Computed values

formula; system; method; remark; most stable defect charge state with the Fermi energy at the amorphous Hf0.5Zr0.5O2 valence-band edge [e]; stable defect charge for the Fermi level at the bottom of the conduction band of amorphous Hf0.5Zr0.5O2 [e]
O vacancy near the amorphous Hf0.5Zr0.5O2/amorphous SiO2 interface; mixed Hf/Zr coordination (2 Hf, 1 Zr), 2.7 Å inside a-Hf0.5Zr0.5O2 from interface 1; TASK; "one site in one model; shallow levels aren't counted; includes a wider rearrangement of the stack; a lower structure may be missing"; 2; 0.00